Crystal, System, Theory, Remark, Shortest bond from adsorbate H to surface Ru [Å]
"SiH3(NiPr2) on O-precovered Ru(0001) (quarter monolayer, hcp hollows, 2×2 periodicity)", "adsorbed as the whole molecule, 0.99 per square nanometre", vdW-DF2, "at best metastable, as a reacted form is lower in r2SCAN+rVV10", 1.87